{"compound": "OH-terminated α-cristobalite SiO2(101) with 4.9 single Si-OH groups per nm²", "system": "band of the O-H stretch of OH bonded to Hf (the highest in wavenumber of 3 such; one mode per cell) at the reacting site before the step Hf-O-H* + Hf(NMe2)4 → Hf-O-Hf(NMe2)3* + HNMe2 (earlier: HfCl4 binds at O-H and loses Cl as HCl, then H2O replaces the grafted group's Cl with OH, releasing HCl (three times)), 1.6 nm² cell", "method": "PBEsol", "remark": "not checked against measurements; rough, from few k-points", "infrared intensity (per cell, summed over both in-plane directions) [km/mol]": 76}
{"compound": "Ru(0001) (clean)", "system": "band of the in-plane vibration of H bonded to three Ru (2 modes per cell) at the reacting site after the step Et* → CH2=CH2* + H* (earlier: Et is adsorbed alone), 1.0 nm² cell", "method": "r²SCAN+rVV10", "remark": "not checked against measurements; the product may have lower forms", "infrared intensity (per cell, field normal to the surface) [km/mol]": 0.1}
{"compound": "otherwise hydrogen-covered silicon (110) face", "system": "band of the antisymmetric Si-H stretch of SiH3 bonded to Ge (2 modes per cell) at the reacting site after the step Si2H6(g) → SiH3* + SiH3* (at two bonded surface atoms (bare Ge and bare Ge)), 1.3 nm² cell", "method": "r²SCAN+rVV10", "remark": "not checked against measurements; the product may have lower forms", "infrared intensity (per cell, field normal to the surface) [km/mol]": 2.3}
{"compound": "β-Si3N4(0001) with surface densities of 6.0 nm⁻² for OH and 6.0 nm⁻² for NH", "system": "band of the umbrella of CH3 bonded to Si (3 modes per cell) at the reacting site after the step O-H* + SiMe3(NMe2) → O-SiMe3* + HNMe2, 1.5 nm² cell", "method": "rev-vdW-DF2", "remark": "not checked against measurements; the product may have lower forms", "infrared intensity (per cell, field normal to the surface) [km/mol]": 13}